We ran LAK on r2SCAN geometries on an O atom (bonded to 1 In, 1 Ga and 2 Zn; 3.94 Å from the defect) at an O vacancy (charge +2; the missing O was bonded to 1 In and 3 Zn; nearest metals Zn at 2.0 Å, In at 2.2 Å, Zn at 2.4 Å, Zn at 2.7 Å and Zn at 3.3 Å) in amorphous InGaZnO$_{4}$ (remark: such values missed their lab check; a learned potential made the glass; includes a lasting rearrangement of the glass; the sign means little, as η is near 1) and found that its oxygen-17 quadrupolar coupling C_Q is 2.58 MHz.